DFT results

## Nb3MoS8 [R3m, No. 160], (0001)-plane biaxial strain: +3%
rVV10 results
mean atomic volume: 20.4 Å3/atom

## ordered SrSe0.25Te0.75 [Cmmm, No. 65]
r2SCAN results
mean atomic volume: 36.0 Å3/atom

## SrCaPb2O6 [Pmc21]
HSE06 results
mean atomic volume: 14.1 Å3/atom

## CdZn3Se3Te [P3m1, No. 156], uniaxial [11-20] strain of +0.75%
HSE06 results
mean atomic volume: 26.0 Å3/atom

## Sr2CaGaN3 [P4/mmm, No. 123]
HSE06 results
mean atomic volume: 18.5 Å3/atom

## CaTl2GeSe4 [I-42m, No. 121]
r2SCAN results
mean atomic volume: 28.6 Å3/atom

## PbCd2SSe2 [P3m1]
r2SCAN-L results
mean atomic volume: 24.3 Å3/atom

## CdMgS2 [Pmn21], -2.4% uniaxial strain along [001]
PBEsol results
mean atomic volume: 23.5 Å3/atom

## Ag3RhCu6 [Pm]
PBEsol results
mean atomic volume: 13.3 Å3/atom

## Au2Cu [C2/m, No. 12]
HISS results
mean atomic volume: 15.7 Å3/atom

## Hf4RhZn [P4/mmm, No. 123], (001)-plane biaxial strain: +3%
MACE-MPA-0 (machine-learned potential) results
mean atomic volume: 19.6 Å3/atom

## Cu3Rh2Pt [P3m1, No. 156]
LDA results
mean atomic volume: 12.6 Å3/atom